Computed values

Task: estimate the DFT-PBEsol result for La2Ce2Au3Ga (Pmm2) (1 + 1 superlattice).
Answer: Ce–neighbour distance averaged over the 7 closest atoms 3.125 angstrom